TiC (Fm-3m), dissolved Ga, rich limits set by the pure elements or spontaneous vacancies, ignoring other compounds by RPBE on r2SCAN geometries (remark: not checked against measurements) -> activation energy for interstitial diffusion at equilibrium under Ti-rich conditions, referenced to the most stable site 5.89 eV, activation energy for interstitial diffusion at equilibrium under C-rich conditions, referenced to the most stable site 5.39 eV
WSi₂ (No. 139), Ge impurity, element-rich limits at μ_i = μ_i(pure element) or where a vacancy formation energy reaches zero, other compounds neglected by r2SCAN (remark: not checked against measurements; may not be converged with the cell's size; this route is in doubt) -> activation energy for interstitial diffusion at equilibrium under W-rich conditions, referenced to the most stable site 9.21 eV, activation energy for interstitial diffusion at equilibrium under Si-rich conditions, referenced to the most stable site 8.74 eV
HfB₂ (No. 191), Ir impurity, element-rich limits at μ_i = μ_i(pure element) or where a vacancy formation energy reaches zero, other compounds neglected by optB86b-vdW on r2SCAN geometries (remark: not checked against measurements; may not be converged with the cell's size; this route is in doubt) -> activation energy for interstitial diffusion at equilibrium under Hf-rich conditions, referenced to the most stable site 9.13 eV, activation energy for interstitial diffusion at equilibrium under B-rich conditions, referenced to the most stable site 10.07 eV
Ta₄N₅ (No. 87), Hf impurity, element-rich limits at μ_i = μ_i(pure element) or where a vacancy formation energy reaches zero, other compounds neglected by RPBE on r2SCAN geometries (remark: not checked against measurements) -> activation energy for interstitial diffusion at equilibrium under Ta-rich conditions, referenced to the most stable site 6.06 eV, activation energy for interstitial diffusion at equilibrium under N-rich conditions, referenced to the most stable site 7.83 eV
Hf (No. 194), Cr impurity by optB86b-vdW on r2SCAN geometries (remark: the same calculation in r2SCAN missed its lab check) -> activation energy for interstitial diffusion at equilibrium, referenced to the most stable site 1.48 eV
MoN (No. 62), Pd impurity, element-rich limits at μ_i = μ_i(pure element) or where a vacancy formation energy reaches zero, other compounds neglected by r2SCAN (remark: not checked against measurements; the perfect host can distort, which makes this less sure; this route is in doubt) -> activation energy for interstitial diffusion at equilibrium under Mo-rich conditions, referenced to the most stable site 7.30 eV, activation energy for interstitial diffusion at equilibrium under N-rich conditions, referenced to the most stable site 8.32 eV
MoP (No. 187), W impurity, element-rich limits at μ_i = μ_i(pure element) or where a vacancy formation energy reaches zero, other compounds neglected by optB86b-vdW on r2SCAN geometries (remark: not checked against measurements; this route is in doubt) -> activation energy for interstitial diffusion at equilibrium under Mo-rich conditions, referenced to the most stable site 8.04 eV, activation energy for interstitial diffusion at equilibrium under P-rich conditions, referenced to the most stable site 9.41 eV
Nb₄N₃ (No. 139), Ag impurity, element-rich limits at μ_i = μ_i(pure element) or where a vacancy formation energy reaches zero, other compounds neglected by PBEsol on r2SCAN geometries (remark: not checked against measurements) -> activation energy for interstitial diffusion at equilibrium under Nb-rich conditions, referenced to the most stable site 5.47 eV, activation energy for interstitial diffusion at equilibrium under N-rich conditions, referenced to the most stable site 7.51 eV
TaN (No. 187), Zn impurity, element-rich limits at μ_i = μ_i(pure element) or where a vacancy formation energy reaches zero, other compounds neglected by r2SCAN (remark: not checked against measurements) -> activation energy for interstitial diffusion at equilibrium under Ta-rich conditions, referenced to the most stable site 8.42 eV, activation energy for interstitial diffusion at equilibrium under N-rich conditions, referenced to the most stable site 11.07 eV
NbN (No. 187), Cr impurity, element-rich limits at μ_i = μ_i(pure element) or where a vacancy formation energy reaches zero, other compounds neglected by optB86b-vdW on r2SCAN geometries (remark: not checked against measurements) -> activation energy for interstitial diffusion at equilibrium under Nb-rich conditions, referenced to the most stable site 8.47 eV, activation energy for interstitial diffusion at equilibrium under N-rich conditions, referenced to the most stable site 11.14 eV
NiSi₂ (No. 225), Cr impurity, element-rich limits at μ_i = μ_i(pure element) or where a vacancy formation energy reaches zero, other compounds neglected by PBEsol on r2SCAN geometries (remark: not checked against measurements) -> activation energy for interstitial diffusion at equilibrium under Ni-rich conditions, referenced to the most stable site 4.84 eV, activation energy for interstitial diffusion at equilibrium under Si-rich conditions, referenced to the most stable site 5.39 eV
RuSi (No. 221), Cd impurity, element-rich limits at μ_i = μ_i(pure element) or where a vacancy formation energy reaches zero, other compounds neglected by r2SCAN (remark: not checked against measurements; this route is in doubt) -> activation energy for interstitial diffusion at equilibrium under Ru-rich conditions, referenced to the most stable site 9.48 eV, activation energy for interstitial diffusion at equilibrium under Si-rich conditions, referenced to the most stable site 9.21 eV
TiSi (No. 62), Ni impurity, element-rich limits at μ_i = μ_i(pure element) or where a vacancy formation energy reaches zero, other compounds neglected by r2SCAN (remark: not checked against measurements) -> activation energy for interstitial diffusion at equilibrium under Ti-rich conditions, referenced to the most stable site 4.22 eV, activation energy for interstitial diffusion at equilibrium under Si-rich conditions, referenced to the most stable site 2.61 eV
WC (No. 187), Sn impurity, element-rich limits at μ_i = μ_i(pure element) or where a vacancy formation energy reaches zero, other compounds neglected by r2SCAN (remark: not checked against measurements) -> activation energy for interstitial diffusion at equilibrium under W-rich conditions, referenced to the most stable site 10.67 eV, activation energy for interstitial diffusion at equilibrium under C-rich conditions, referenced to the most stable site 11.14 eV
WN (No. 221), Sn impurity, element-rich limits at μ_i = μ_i(pure element) or where a vacancy formation energy reaches zero, other compounds neglected by PBEsol on r2SCAN geometries (remark: not checked against measurements; this route is in doubt) -> activation energy for interstitial diffusion at equilibrium under W-rich conditions, referenced to the most stable site 5.89 eV, activation energy for interstitial diffusion at equilibrium under N-rich conditions, referenced to the most stable site 6.99 eV
TiB2 (P6/mmm), dissolved Ge, rich limits set by the pure elements or spontaneous vacancies, ignoring other compounds by optB86b-vdW on r2SCAN geometries (remark: not checked against measurements; may not be converged with the cell's size; this route is in doubt) -> activation energy for interstitial diffusion at equilibrium under Ti-rich conditions, referenced to the most stable site 10.29 eV, activation energy for interstitial diffusion at equilibrium under B-rich conditions, referenced to the most stable site 9.20 eV
RhSi (No. 62), Mg impurity, element-rich limits at μ_i = μ_i(pure element) or where a vacancy formation energy reaches zero, other compounds neglected by r2SCAN (remark: not checked against measurements) -> activation energy for interstitial diffusion at equilibrium under Rh-rich conditions, referenced to the most stable site 3.74 eV, activation energy for interstitial diffusion at equilibrium under Si-rich conditions, referenced to the most stable site 3.11 eV
TiSi₂ (No. 63), Cr impurity, element-rich limits at μ_i = μ_i(pure element) or where a vacancy formation energy reaches zero, other compounds neglected by RPBE on r2SCAN geometries (remark: not checked against measurements) -> activation energy for interstitial diffusion at equilibrium under Ti-rich conditions, referenced to the most stable site 4.53 eV, activation energy for interstitial diffusion at equilibrium under Si-rich conditions, referenced to the most stable site 4.54 eV
Ni₂Si (No. 62), Mo impurity, element-rich limits at μ_i = μ_i(pure element) or where a vacancy formation energy reaches zero, other compounds neglected by RPBE on r2SCAN geometries (remark: not checked against measurements; this route is in doubt) -> activation energy for interstitial diffusion at equilibrium under Ni-rich conditions, referenced to the most stable site 4.40 eV, activation energy for interstitial diffusion at equilibrium under Si-rich conditions, referenced to the most stable site 5.17 eV
MoSi₂ (No. 139), Be impurity, element-rich limits at μ_i = μ_i(pure element) or where a vacancy formation energy reaches zero, other compounds neglected by r2SCAN (remark: not checked against measurements; may not be converged with the cell's size; this route is in doubt) -> activation energy for interstitial diffusion at equilibrium under Mo-rich conditions, referenced to the most stable site 5.36 eV, activation energy for interstitial diffusion at equilibrium under Si-rich conditions, referenced to the most stable site 4.65 eV
Mo₃Si (No. 223), Ge impurity, element-rich limits at μ_i = μ_i(pure element) or where a vacancy formation energy reaches zero, other compounds neglected by RPBE on r2SCAN geometries (remark: not checked against measurements; this route is in doubt) -> activation energy for interstitial diffusion at equilibrium under Mo-rich conditions, referenced to the most stable site 7.73 eV, activation energy for interstitial diffusion at equilibrium under Si-rich conditions, referenced to the most stable site 6.50 eV
IrSi (Pnma), dissolved Os, rich limits set by the pure elements or spontaneous vacancies, ignoring other compounds by optB86b-vdW on r2SCAN geometries (remark: not checked against measurements) -> activation energy for interstitial diffusion at equilibrium under Ir-rich conditions, referenced to the most stable site 3.85 eV, activation energy for interstitial diffusion at equilibrium under Si-rich conditions, referenced to the most stable site 5.14 eV
Zr (No. 194), Fe impurity by RPBE on r2SCAN geometries (remark: the same calculation in r2SCAN missed its lab check) -> activation energy for interstitial diffusion at equilibrium, referenced to the most stable site 0.43 eV